Computed values

crystal & symmetry & theory & result \\
\hline
orthorhombic AlMnV6 & Amm2, orthorhombic & r2SCAN+SOC & magnetocrystalline anisotropy K 0.058 MJ/m³; E_MAE 0.0096 meV per magnetic atom \\
tetragonal PtFeTi2 & P4/mmm, tetragonal & r2SCAN+SOC & magnetocrystalline anisotropy K -0.071 MJ/m³; E_MAE -0.026 meV per magnetic atom \\
tetragonal InPtNi2 & P4/mmm, tetragonal & r2SCAN+SOC & magnetocrystalline anisotropy K 0.87 MJ/m³; E_MAE 0.15 meV per magnetic atom; magnetic anisotropy field H_K 11 T; magnetic hardness parameter √(K/(μ₀M_s²)) 5.18; theoretical maximum energy product 8 kJ/m³ \\
orthorhombic Pt3Co2Fe2 & Cmmm, orthorhombic & r2SCAN+SOC & magnetocrystalline anisotropy K 4.49 MJ/m³; E_MAE 0.65 meV per magnetic atom; magnetic anisotropy field H_K 7.9 T; magnetic hardness parameter √(K/(μ₀M_s²)) 1.67; theoretical maximum energy product 405 kJ/m³ \\